low quartz (silica), O self-interstitial paired with Zr replacing Si, charge +2, spin 1, about C1 symmetry, nucleus: O with 1 Si at 1.62 Å and 1 Zr at 1.94 Å, 2.62 Å from the atom with the most spin; hybrid DFT (HSE06); principal component of A(¹⁷O) with the smallest absolute value -0.98 MHz; ¹⁷O principal hyperfine coupling constant (middle by magnitude) -1.27 MHz; oxygen-17 hyperfine interaction tensor eigenvalue farthest from zero -7.97 MHz; core-polarization contribution to the ¹⁷O isotropic hyperfine coupling constant 1.67 MHz
beta-gallium oxide (space group C2/m), O self-interstitial, charge +1, spin 1/2, about C1 symmetry, nucleus: O with 3 Ga at 1.84 to 1.96 Å, 2.44 Å from the atom with the most spin; hybrid DFT (HSE06); principal component of A(¹⁷O) with the smallest absolute value -0.10 MHz; ¹⁷O principal hyperfine coupling constant (middle by magnitude) -0.23 MHz; oxygen-17 hyperfine interaction tensor eigenvalue farthest from zero -7.52 MHz; core-polarization contribution to the ¹⁷O isotropic hyperfine coupling constant 1.65 MHz
alpha-alumina, vacant Al site, charge +3, spin 2, about C1 symmetry, nucleus: O with 4 Al at 1.87 to 1.99 Å, 2.31 Å from the atom with the most spin; hybrid DFT (HSE06) (remark: a lower, rearranged state exists; the state is in doubt; the ground state is unsure); principal component of A(¹⁷O) with the smallest absolute value -0.96 MHz; ¹⁷O principal hyperfine coupling constant (middle by magnitude) -1.07 MHz; oxygen-17 hyperfine interaction tensor eigenvalue farthest from zero -18.8 MHz; core-polarization contribution to the ¹⁷O isotropic hyperfine coupling constant 4.85 MHz
anatase titanium dioxide (space group I41/amd), vacant Ti site, charge 0, spin 1, about C1 symmetry, nucleus: O with 3 Ti at 1.87 to 2.15 Å, 3.53 Å from the atom with the most spin; hybrid DFT (HSE06) (remark: the state is in doubt); principal component of A(¹⁷O) with the smallest absolute value -0.09 MHz; ¹⁷O principal hyperfine coupling constant (middle by magnitude) -0.27 MHz; oxygen-17 hyperfine interaction tensor eigenvalue farthest from zero -3.83 MHz; core-polarization contribution to the ¹⁷O isotropic hyperfine coupling constant 0.81 MHz
monoclinic IGZO (InGaZnO4) (space group P2/m), N interstitial defect, Ga and Zn ordered in rows, charge +2, spin 1/2, about Cs symmetry, nucleus: O with 1 N at 1.33 Å, 1 Ga at 2.09 Å and 2 In at 2.37 to 2.39 Å, 1.33 Å from the atom with the most spin; hybrid DFT (HSE06); principal component of A(¹⁷O) with the smallest absolute value 10.5 MHz; ¹⁷O principal hyperfine coupling constant (middle by magnitude) 13.2 MHz; oxygen-17 hyperfine interaction tensor eigenvalue farthest from zero -82.4 MHz; core-polarization contribution to the ¹⁷O isotropic hyperfine coupling constant 24.0 MHz
wurtzite zinc oxide, vacant Zn site paired with Li replacing Zn, charge -2, spin 1/2, about C1 symmetry, nucleus: O with 4 Zn at 1.97 to 1.99 Å, 3.01 Å from the atom with the most spin; hybrid DFT (HSE06); principal component of A(¹⁷O) with the smallest absolute value 0.09 MHz; ¹⁷O principal hyperfine coupling constant (middle by magnitude) 0.15 MHz; oxygen-17 hyperfine interaction tensor eigenvalue farthest from zero -11.3 MHz; core-polarization contribution to the ¹⁷O isotropic hyperfine coupling constant 3.02 MHz
m-hafnium oxide, vacant O site paired with Ti replacing Hf, charge +1, spin 1/2, on the O site with 3 Hf at a mean 2.08 Å, about C1 symmetry, nucleus: O with 1 Ti at 2.12 Å and 3 Hf at 2.13 to 2.21 Å, 2.12 Å from the atom with the most spin; hybrid DFT (HSE06); principal component of A(¹⁷O) with the smallest absolute value -1.33 MHz; ¹⁷O principal hyperfine coupling constant (middle by magnitude) -1.75 MHz; oxygen-17 hyperfine interaction tensor eigenvalue farthest from zero -9.66 MHz; core-polarization contribution to the ¹⁷O isotropic hyperfine coupling constant 0.91 MHz
monoclinic ZrO2 (space group P21/c), Ti on Zr's site, charge +1, spin 1/2, about C1 symmetry, nucleus: O with 1 Ti at 2.07 Å and 2 Zr at 2.26 to 2.30 Å, with the most spin; hybrid DFT (HSE06) (remark: a lower, rearranged state exists); principal component of A(¹⁷O) with the smallest absolute value 75.4 MHz; ¹⁷O principal hyperfine coupling constant (middle by magnitude) 77.0 MHz; oxygen-17 hyperfine interaction tensor eigenvalue farthest from zero -296 MHz; core-polarization contribution to the ¹⁷O isotropic hyperfine coupling constant 107 MHz
tetragonal hafnium silicate (HfSiO4) (space group I41/amd), H interstitial defect paired with a vacant O site, charge -2, spin 1/2, about C1 symmetry, nucleus: O with 1 Si at 1.72 Å and 2 Hf at 2.09 to 2.21 Å, 3.79 Å from the atom with the most spin; hybrid DFT (HSE06); principal component of A(¹⁷O) with the smallest absolute value -20.5 MHz; ¹⁷O principal hyperfine coupling constant (middle by magnitude) -20.7 MHz; oxygen-17 hyperfine interaction tensor eigenvalue farthest from zero -28.0 MHz; core-polarization contribution to the ¹⁷O isotropic hyperfine coupling constant 1.49 MHz